First-principles data

[DFT-r2SCAN] Mn4NbW (space group F-43m): energy of formation = 0.08 eV per atom